MACE-MPA-0+D3(BJ) (machine-learned potential) gives Mg2TeCl2 (space group R-3m) a formation energy of -1.49 eV per atom.
PET-OMat-S (machine-learned potential) predicts that PdNi₂Au₃Sn₆ (space group P3̄m1) has a formation energy of -0.27 eV per atom.
r2SCAN predicts that CaPdNiAl₅ (space group Imm2) has a formation energy of -0.58 eV per atom.
PBEsol gives Zr₄Pd₄In₂BiSb (space group I4̄) a formation energy of -0.70 eV per atom.
PET-OMat-S (machine-learned potential) gives MgZn2-type TiZn₂ a formation energy of -0.20 eV per atom.
r2SCAN gives MgSc₄Al₅ (space group P4/mmm) a formation energy of -0.38 eV per atom.
r2SCAN gives Y2NO (space group R-3m) a formation energy of -2.61 eV per atom.
optPBE-vdW predicts that Cd₂ZnSSe₂ (space group P3m1) (remark: doubtful: it includes the strain energy of another functional's geometry) has a formation energy of -0.67 eV per atom.